First-principles data

crystal & symmetry & functional & formation energy [eV/atom] \\
\hline
B6 F1 Li1 O9 & Pna2$_1$, #33 & DFT (r2SCAN) & -2.62 \\
Ce2 Cl2 F1 N1 & Ibam, #72 & r²SCAN+U & -2.93 \\